Crystal, Space group, System, Theory, Remark, "Local moment on the Fe atom (charge +3, in its PAW sphere) [μB]", "Local moment on the Fe atom (charge +2, in its PAW sphere) [μB]", "Local moment on the Fe atom (charge +1, in its PAW sphere) [μB]", "Local moment on the Fe atom (charge 0, in its PAW sphere) [μB]"
tantalum(V) nitride, Cmcm, interstitial iron (Fe(i)), DFT (r2SCAN), a lower state may be missing, 3.83, 3.51, 3.08, 2.20